DFT results

[DFT-r2SCAN] tetragonal YZrPd2 in P4/mmm: reflection dip wavelength λ_dip = 410 nm, reflectance at the local minimum of the reflection spectrum = 24 %
[DFT-r2SCAN] tetragonal Mg3InGa2 in P4/mmm: reflection dip wavelength λ_dip = 690 nm, reflectance at the local minimum of the reflection spectrum = 67 %
[DFT-r2SCAN] cubic SrCaZnGe in F-43m: reflection dip wavelength λ_dip = 480 nm, reflectance at the local minimum of the reflection spectrum = 46 %
[DFT-r2SCAN] cubic YScCuGa in F-43m: reflection dip wavelength λ_dip = 480 nm, reflectance at the local minimum of the reflection spectrum = 40 %
[DFT-r2SCAN] tetragonal Sr2Au4InAl3 in P-4m2: reflection dip wavelength λ_dip = 670 nm, reflectance at the local minimum of the reflection spectrum = 68 %
[DFT-r2SCAN] Rh4Zn3Si in I4/mmm: reflection dip wavelength λ_dip = 610 nm, reflectance at the local minimum of the reflection spectrum = 48 %
[DFT-r2SCAN] tetragonal Zr3Ga2 in P4/mbm: reflection dip wavelength λ_dip = 480 nm, reflectance at the local minimum of the reflection spectrum = 39 %
[DFT-r2SCAN] Ba2CaPd4Ge3 in P-4m2: reflection dip wavelength λ_dip = 520 nm, reflectance at the local minimum of the reflection spectrum = 33 %
[DFT-r2SCAN] rhombohedral LaYPS in R3m: reflection dip wavelength λ_dip = 700 nm, reflectance at the local minimum of the reflection spectrum = 3 %
[DFT-r2SCAN] rhombohedral Cu3Al in R-3m: reflection dip wavelength λ_dip = 470 nm, reflectance at the local minimum of the reflection spectrum = 41 %
[r2SCAN+U] orthorhombic Cu3NiO6 in Cmmm: reflection dip wavelength λ_dip = 550 nm, reflectance at the local minimum of the reflection spectrum = 41 %
[DFT-r2SCAN] tetragonal Ca2IrGe2 in P4/mbm: reflection dip wavelength λ_dip = 460 nm, reflectance at the local minimum of the reflection spectrum = 39 %
[DFT-r2SCAN] monoclinic Ba3Pt2Ga4 in C2/m: reflection dip wavelength λ_dip = 400 nm, reflectance at the local minimum of the reflection spectrum = 39 %
[DFT-r2SCAN] YRhGa3 in Pm-3m: reflection dip wavelength λ_dip = 660 nm, reflectance at the local minimum of the reflection spectrum = 48 %
[r2SCAN+rVV10] tetragonal K8CaSe6 in I-42m: reflection dip wavelength λ_dip = 540 nm, reflectance at the local minimum of the reflection spectrum = 8 %
[DFT-r2SCAN] Hf2FeCo in P4/mmm: reflection dip wavelength λ_dip = 720 nm, reflectance at the local minimum of the reflection spectrum = 44 %